Comparing methods with experiment: density

KEuO2 (R-3m). Calculations give 5.605 g/cm³ with PBEsol, 5.49 g/cm³ with r²SCAN and 5.49 g/cm³ with HSE06. Measurements give 5.47 g/cm³ (α-NaFeO2 type, powder, directly measured, not X-ray density).

cheremnykhite (Pb3Zn3V2TeO14). Calculations give 6.42 g/cm³ with r2SCAN+rVV10, 6.18 g/cm³ with HSE06 and 6.3 g/cm³ with r²SCAN. Experiment gives 6.343 g/cm³ (trigonal, X-ray density) and 6.374 g/cm³ (trigonal, polycrystal, X-ray density).

defect chalcopyrite Hg2SnSe4 (I-4). Calculations give 6.6 g/cm³ with PBE and 6.78 g/cm³ with HSE06. Measurements give 7.03 g/cm³ (thiogallate (defect chalcopyrite), directly measured density) and 7.13 g/cm³ (thiogallate (defect chalcopyrite), calculated from lattice parameters, X-ray).

SiP2O7 (P21/c). Calculations give 3.562 g/cm³ with derived from the RPA on the volume (on r2SCAN's orbitals), 3.59 g/cm³ with r2SCAN+rVV10, 3.56 g/cm³ with r²SCAN and 3.539 g/cm³ with PBEsol. Experiment gives 3.046 g/cm³ (AIII, monoclinic, single crystal, X-ray density, X-ray diffraction).

Tutton salt K2Co(SeO4)2·6H2O. Calculations give 2.57 g/cm³ with r2SCAN+U. Measurements give 2.51 g/cm³ (monoclinic) and 2.514 g/cm³ (298 K).

B1 KCl. Calculations give 1.99 g/cm³ with r2SCAN0, 1.99 g/cm³ with r²SCAN, 1.905 g/cm³ with PBE, 1.94 g/cm³ with HSE06, 2.031 g/cm³ with PBEsol and 2.04 g/cm³ with r2SCAN+rVV10. In the lab it is 1.98 g/cm³ (specific gravity) and 2 g/cm³ (sylvite, specific gravity, rounded).

Rb2SiF6 (Fm-3m). Calculations give 3.508 g/cm³ with PBEsol, 3.64 g/cm³ with r2SCAN+rVV10, 3.5 g/cm³ with r²SCAN and 3.55 g/cm³ with r2SCAN0. Measurements give 3.332 g/cm³ and 3.3383 g/cm³ (293 K).

SrPt5 (P6/mmm). Calculations give 15.95 g/cm³ with r2SCAN+rVV10, 15.75 g/cm³ with r²SCAN, 16.04 g/cm³ with PBEsol and 15.39 g/cm³ with PBE. Measurements give 16.14 g/cm³ (Cu5Ca type).

Na3Au(S2O3)2·2H2O (P21/c). Calculations give 3.15 g/cm³ with r²SCAN. Experiment gives 3.09 g/cm³ (298 K).

CrF3 (R-3c). Calculations give 3.63 g/cm³ with HSE06, 3.901 g/cm³ with PBEsol, 4.03 g/cm³ with r2SCAN+U+rVV10, 4.01 g/cm³ with r2SCAN+rVV10, 3.9 g/cm³ with r2SCAN+U, 3.6 g/cm³ with PBE, 3.87 g/cm³ with r²SCAN and 3.63 g/cm³ with PBE0. Experiment gives 3.8 g/cm³ (288 to 298 K).

HfGeTe (P4/nmm). Calculations give 10.11 g/cm³ with PBEsol, 10.04 g/cm³ with vdW-DF-cx, 9.03 g/cm³ with r2SCAN+D4, 9.91 g/cm³ with r2SCAN+rVV10, 8.86 g/cm³ with r²SCAN, 9.86 g/cm³ with rev-vdW-DF2 and 9.68 g/cm³ with PBE. In the lab it is 9.88 g/cm³ (tetragonal, X-ray density).

LaBe13 (Fm-3c). Calculations give 3.02 g/cm³ with r2SCAN+rVV10 and 3.02 g/cm³ with r²SCAN. Experiment gives 2.98 g/cm³ (X-ray density).